Simulation summary

r2SCAN gives Ba3S in Cmme an energy of formation of -1.01 eV per atom.

HSE06 gives T′-lanthanum cuprate (remark: doubtful: it includes the strain energy of another functional's geometry) an energy of formation of -2.66 eV per atom.

r2SCAN gives InB₂Al₂P₅ in C222₁ an energy of formation of -0.26 eV per atom.

PBEsol gives Co₅Ti₆ in Immm an energy of formation of -0.34 eV per atom.

r2SCAN predicts that L12 Fe3Pt in Pm-3m (remark: doubtful: it includes the strain energy of another functional's geometry) has an energy of formation of -0.12 eV per atom.

HSE06 gives BaFe₄O₇ in P6₃/m (remark: not the ground state; doubtful: it includes the strain energy of another functional's geometry) an energy of formation of -1.92 eV per atom.

PBEsol predicts that NiPtIn₃ in P2/m has an energy of formation of -0.33 eV per atom.

As measured, VC (NaCl type, Fm-3m) has a formation enthalpy of -100.9 kJ/mol. WC gives vanadium monocarbide in P6₃/mmc (started as wurtzite) (remark: doubtful: it includes the strain energy of another functional's geometry) an energy of formation of -0.35 eV per atom.

r2SCAN predicts that Sr2RhZnN in P4/mmm has an energy of formation of -0.50 eV per atom.

r2SCAN gives Mo₅Ni₂ in C2/m an energy of formation of 0.23 eV per atom.

PBEsol gives MgCoIr₂B in P4/mmm an energy of formation of -0.20 eV per atom.

OFR2 gives VCu₃ in Pmmn (remark: doubtful: it includes the strain energy of another functional's geometry) an energy of formation of 0.14 eV per atom.

optB88-vdW gives CdHg₃Te₄ in Amm2 (remark: doubtful: it includes the strain energy of another functional's geometry) an energy of formation of -0.15 eV per atom.

r²SCAN+D4 gives Sb₂STe₂ in P2/m an energy of formation of -0.15 eV per atom.

mBEEF gives Ge₃S₄Te₂ in P3̄m1 (remark: doubtful: it includes the strain energy of another functional's geometry) an energy of formation of -0.04 eV per atom.

PET-OMat-S (machine-learned potential) predicts that Fe₂Pt₄SeS₃ in Cm has an energy of formation of -0.13 eV per atom.